DFT results

GGA-PBEsol run on Pb-substituted rutile TiO2 with interstitial hydrogen (16-f.u. supercell, 1 Pb_Ti, 2 H_i), space group P1, lowest-energy configuration sampled, fully relaxed at zero pressure, a ≤ b in the parent rutile frame (remark: not checked against measurements; the rutile cell can't hold a distortion that may lower it) finished: lattice constant a = 4.591 Å, lattice constant b = 4.730 Å, lattice constant c = 3.000 Å, volume per formula unit = 32.55 Å³, largest deviation of a cell angle from 90° = 1.8 degrees
harmonic transition-state theory on RPBE//rev-vdW-DF2 run on elementary step SiH2I2(ads) → SiHI2(ads) + H(ads) on CH2CHCH2-precovered (2.9 nm⁻²) δ-Ni2Si(100) with Ni termination, indexed in the b < a < c setting, slab area 1.05 × 10⁻¹⁴ cm² per cell (remark: the layer rearranges into a higher form than its reference, and a lower one may exist) finished: log10 of the backward rate constant in s⁻¹ (300 °C, per site at unit coverages) = 13.1, log10 of the reaction probability per collision from the gas (300 °C, if the layer doesn't block it) = -5.9
RPBE//rev-vdW-DF2 run on reaction Hf(CH3O)(MeCp)* → Hf(MeCp)* + CH3O* on Hf/N-terminated HfN(100) finished: activation barrier from the adsorbed reactant = 1.34 eV
r²SCAN + transition-state theory run on H at an interstitial site in amorphous In-Hf-Zn oxide (In:Hf:Zn = 3:1:2 at. ratio), number of atoms: 145, sample index: 1 (remark: a learned potential made the glass; the activation energy is too high, to judge by measurements on In-Ga-Zn oxides) finished: log10 of the defect's diffusivity in cm²/s (at 100 °C, Fermi level at the conduction band minimum, with trapping at charge -1) = -16.6, log10 of the defect's diffusivity in cm²/s (at 200 °C, Fermi level at the conduction band minimum, with trapping at charge -1) = -13.5, log10 of the defect's diffusivity in cm²/s (at 300 °C, Fermi level at the conduction band minimum, with trapping at charge -1) = -11.5, log10 of the defect's diffusivity in cm²/s (at 400 °C, Fermi level at the conduction band minimum, with trapping at charge -1) = -10.1